{"formula": "BaTaN2", "sg": "R-3m, rhombohedral", "xc": "PET-OMat-S (machine-learned potential)", "elastic constant C44 [GPa]": 95.86, "Poisson's ratio (Hill average)": 0.236, "longitudinal speed of sound in a polycrystal [km/s]": 5.538, "transverse speed of sound in a polycrystal [km/s]": 3.254, "elastic Debye temperature [K]": 437.2}
{"formula": "Zr2NbC", "sg": "P-6m2, hexagonal", "xc": "SevenNet-0 (machine-learned potential)", "elastic constant C44 [GPa]": 19.57, "Poisson's ratio (Hill average)": 0.370, "longitudinal speed of sound in a polycrystal [km/s]": 4.955, "transverse speed of sound in a polycrystal [km/s]": 2.247, "elastic Debye temperature [K]": 289.5}
{"formula": "BaAgSb", "sg": "P-6m2", "xc": "PET-OMAD-S (machine-learned potential)", "elastic constant C44 [GPa]": 17.32, "Poisson's ratio (Hill average)": 0.262, "longitudinal speed of sound in a polycrystal [km/s]": 3.325, "transverse speed of sound in a polycrystal [km/s]": 1.889, "elastic Debye temperature [K]": 199.4}
{"formula": "Rb4GaI5", "sg": "I4, tetragonal", "xc": "MACE-MPA-0 (machine-learned potential)", "elastic constant C44 [GPa]": 2.39, "Poisson's ratio (Hill average)": 0.305, "longitudinal speed of sound in a polycrystal [km/s]": 2.111, "transverse speed of sound in a polycrystal [km/s]": 1.118, "elastic Debye temperature [K]": 101.1}
{"formula": "ordered TiGa0.5Al1.5", "sg": "R-3m, rhombohedral", "xc": "PBEsol", "elastic constant C44 [GPa]": 96.04, "Poisson's ratio (Hill average)": 0.180, "longitudinal speed of sound in a polycrystal [km/s]": 7.488, "transverse speed of sound in a polycrystal [km/s]": 4.676, "elastic Debye temperature [K]": 615.6}
{"formula": "CdHgZn5Te7", "sg": "R3m, rhombohedral", "xc": "Stillinger-Weber (force field)", "elastic constant C44 [GPa]": 16.23, "Poisson's ratio (Hill average)": 0.327, "longitudinal speed of sound in a polycrystal [km/s]": 3.523, "transverse speed of sound in a polycrystal [km/s]": 1.786, "elastic Debye temperature [K]": 192.2}
{"formula": "Ba2ZrS2Te2", "sg": "I4/mmm, tetragonal", "xc": "PBEsol", "elastic constant C44 [GPa]": 13.63, "Poisson's ratio (Hill average)": 0.283, "longitudinal speed of sound in a polycrystal [km/s]": 3.961, "transverse speed of sound in a polycrystal [km/s]": 2.177, "elastic Debye temperature [K]": 231.4}
{"formula": "Nb2V3Al", "sg": "R-3m, rhombohedral", "xc": "PET-OMat-S (machine-learned potential)", "elastic constant C44 [GPa]": 70.56, "Poisson's ratio (Hill average)": 0.347, "longitudinal speed of sound in a polycrystal [km/s]": 6.091, "transverse speed of sound in a polycrystal [km/s]": 2.944, "elastic Debye temperature [K]": 396.0}